DFT results

DFT-r2SCAN run on Al-substituting Nb at the [001] symmetric tilt Σ5 (310) grain boundary in CsCl-type RhAl, substituting on the most compressed Al site, one solute atom per 0.84 nm² (remark: not checked against measurements) finished: segregation energy E_seg (zero: solute substituting in bulk RhAl, negative: bound) = -0.75 eV